Crystal & Case & Theory & Remark & C_Q(⁶⁷Zn) [MHz] \\
\hline
amorphous InGaZnO4 with a low mass density of 5.53 g cm⁻³ & Zn atom (bonded to 4 O at 1.91 to 2.06 Å), quenched, defect-free, sample ID 6 & r2SCAN with semicore states & such values missed their lab check; a learned potential made the glass & -24.5 \\